crystal  symmetry  case  functional  remark  result
rhombohedral Ta₃Nb₄Co₆ (101̄1)  #166  film thickness 12.6 Å  DFT (PBEsol)  -  mean distance to the closest neighbouring atom 2.497 Å; slab thickness between the outermost nuclei 11.77 Å; minimum interatomic distance 2.355 Å
monoclinic Pb₅SnTe₆ (010)  #12  film thickness 20.4 Å  r2SCAN meta-GGA  -  mean distance to the closest neighbouring atom 3.135 Å; slab thickness between the outermost nuclei 18.48 Å; minimum interatomic distance 3.011 Å
perovskite SmVO₃ (001)  -  film thickness 8.1 Å  DFT (PBEsol)  -  mean distance to the closest neighbouring atom 1.978 Å; slab thickness between the outermost nuclei 7.293 Å; minimum interatomic distance 1.774 Å
WCu₄Al₃  -  (110) surface slab, around 8 angstroms thick, outermost aluminum swapped out for platinum  DFT (PBEsol)  -  mean distance to the closest neighbouring atom 2.511 Å; thickness between the outermost atoms 6.372 Å; nearest-neighbor distance between a substituted site and the rest of the film 2.523 Å
tetragonal Ta₂Pt (101)  #140  film thickness 12.0 Å  r2SCAN meta-GGA  -  mean distance to the closest neighbouring atom 2.652 Å; slab thickness between the outermost nuclei 10.39 Å; minimum interatomic distance 2.575 Å
monoclinic HfTiS₂Se₂  #12  nanosheet, N = 2 layers  HSE06+D3  -  mean distance to the closest neighbouring atom 2.488 Å; thickness between the outermost atoms 9.281 Å; average spacing between neighboring layers 6.162 Å
Mg4Cu5Zn  P4/mmm  (110) surface, 8.7 Å film  r2SCAN meta-GGA  -  mean distance to the closest neighbouring atom 2.582 Å; slab thickness between the outermost nuclei 7.256 Å; minimum interatomic distance 2.472 Å
hexagonal ZrRhAs (101̄0)  #189  film thickness 5.7 Å  DFT (PBEsol)  doubtful: the cells may differ in a second way, such as a distortion that only some of them made, so their differences needn't come from the stated change  mean distance to the closest neighbouring atom 2.543 Å; slab thickness between the outermost nuclei 4.237 Å; minimum interatomic distance 2.433 Å